First-principles data

Task: estimate the PET-OMat-S (machine-learned potential) result for C₅Ge₂PbSi₂ [R3m, #160].
Answer: formation energy 0.48 eV per atom